Calculated properties

With r2SCAN+rVV10, we obtain for In2SbTe5 (P1) a density of 5.80 g/cm³, a signed distance to the hull of all other phases (positive above) of 28 meV/atom, an E_coh per atom of 2.85 eV per atom and a DOS at E_F of 0.05 per eV per atom.
With DFT (r2SCAN), we obtain for ScFe3Si2 (P6/mmm) a magnetic moment per atom of 0.00 μ_B/atom.
With DFT (r2SCAN), we obtain for RaZrO3 (Pm-3m) a modulus of elasticity in shear of 100 GPa and an E-modulus of 248 GPa.
With r2SCAN+rVV10, we obtain for LiZrNTe (P3m1) a density of 5.43 g/cm³, a signed distance to the hull of all other phases (positive above) of 309 meV/atom, an E_coh per atom of 4.92 eV per atom and a DOS at E_F of 0.20 per eV per atom.
Calculations on MgBeSiO4 (Pc) with DFT (r2SCAN) yield a bulk elastic modulus of 112 GPa.
With DFT (r2SCAN), we obtain for LiSr3OsO6 (R-3c) a magnetic moment per atom of 0.00 μ_B/atom.
With HSEsol, we obtain for LiInSnSe4 (I212121) an average volume per atom of 25.7 Å³/atom.
Calculations on AlHfVO6 (C2) with DFT (r2SCAN) yield a magnetic moment per atom of 0.00 μ_B/atom.
Calculations on wurtz-stannite Cu2MgSiS4 with DFT (r2SCAN) yield a bulk elastic modulus of 80 GPa.
Calculations on CsMoO3F (I-42m) with r2SCAN+rVV10 yield an average volume per atom of 16.5 Å³/atom.
Calculations on the (10-14) facet of ordered Ta0.5Nb0.5C (R-3m) with DFT (r2SCAN) yield a work function of 3.62 eV.
With r2SCAN+U+rVV10, we obtain for Bi2Fe2O5 (Cc) an average volume per atom of 14.1 Å³/atom.
Calculations on ThHf2Fe9 (P63/mmc) with DFT (r2SCAN) yield a heat of formation of -0.13 eV per atom.
Calculations on Mg3TaO5 (P1) with DFT (r2SCAN) yield an average volume per atom of 10.3 Å³/atom.
Calculations on ZrSnO3 (R-3) with r2SCAN+rVV10 yield a magnetic moment per atom of 0.00 μ_B/atom.
With r2SCAN+rVV10, we obtain for Ni2Bi (I4/mmm) a density of 11.93 g/cm³, a signed distance to the hull of all other phases (positive above) of 274 meV/atom, an E_coh per atom of 3.85 eV per atom and a DOS at E_F of 0.51 per eV per atom.
With DFT (r2SCAN), we obtain for PbPd2TiO5 (Cmmm) a density of 7.73 g/cm³ and an E_coh per atom of 4.92 eV per atom.
With DFT (r2SCAN), we obtain for LiFe2Pt (F-43m) a magnetic moment per atom of 1.52 μ_B/atom.
Calculations on Fe3Co3Zn2 (R-3m) with DFT (r2SCAN) yield an average volume per atom of 11.8 Å³/atom.
Calculations on the (2-1-14) facet of Fe6Ta4O19 (P-31m) with DFT (r2SCAN) yield a surface energy of 0.96 J/m².
With DFT (r2SCAN), we obtain for Sc3CoC4 (Immm) a density of 4.55 g/cm³, a signed distance to the hull of all other phases (positive above) of -50 meV/atom, an E_coh per atom of 6.43 eV per atom and a DOS at E_F of 0.26 per eV per atom.
Calculations on Zr6CoIn2 (P-62m) with PBEsol+DMFT at 600 K with a fixed double counting, paramagnetic yield an E_g (DMFT, paramagnetic) of 0.0 eV, a m*/m_band (DMFT) of 1.02, a DMFT Sommerfeld coefficient per mole of formula units of 34.7 mJ/(mol K²), a maximum DMFT instantaneous local moment √⟨m_z²⟩ of 1.45 Bohr magnetons and a largest long-lived local moment along one axis in paramagnetic DMFT of 0.09 Bohr magnetons.
With the RPA on the rivals' mixture (on r2SCAN's orbitals), we obtain for BiSnF5 (P21/c) an energy relative to the competing phase assemblage in the random-phase approximation of 19 meV/atom.
Calculations on BaY2Te4 (Pnma) with DFT (r2SCAN) yield a theoretical lowest direct bandgap of 1.17 eV.